{"compound": "La2Si2O7 (lanthanum disilicate)", "space_group": "P21/m", "method": "r²SCAN", "average La-site bond length (7 nearest neighbors) [Å]": 2.505}
{"compound": "LaNbO4", "space_group": "P21", "method": "PBEsol", "average La-site bond length (7 nearest neighbors) [Å]": 2.463}